A surface O atom (bonded to 4 La; 0.8 Å below the adsorbate-free surface's top heavy atom) beside reacted XeF2 (split into Xe (on La) and 2 × F (on La)) on hexagonal La2O3 with a bare (0001) surface (θ = 0.83 nm⁻²) was studied in r2SCAN+rVV10 (remark: other products may be lower), where its shortest O-La bond distance equals 2.27 Å and its maximum bond distance r_max(O–La) equals 2.65 Å.